Computed values

Q: What does LDA give for Au2SnBi [P-6m2] (remark: doubtful: it includes the strain energy of another functional's geometry)?
A: The ΔE (vs. Cm phase) is 16.85 meV per atom.

Task: estimate the HSE result for AlSb (aluminum antimonide) [Cmcm, #63] (remark: doubtful: it includes the strain energy of another functional's geometry).
Answer: ΔE (vs. Cm phase) -157.8 meV per atom

Task: estimate the RPA@r2SCAN result for ordered KTa₀.₅Nb₀.₅O₃ [P4/mmm, #123].
Answer: ΔE (vs. Cm phase) 7.91 meV per atom

Q: What does PET-MAD-S 1.6 (machine-learned potential) give for ZrCu [R3̄m, #166] (remark: doubtful: it relaxed to a cell whose proportions differ from the given one's by over 8%)?
A: The ΔE (vs. Cm phase) is 332.0 meV per atom.